Formula  Symmetry  Functional  Remark  E$_{f}$ [eV per atom]
BaSr$_{5}$SPo$_{3}$Te$_{2}$  Cm  GAM  -  -1.32
SnVAsO$_{6}$  P312  r²SCAN+rVV10  not the ground state  -1.90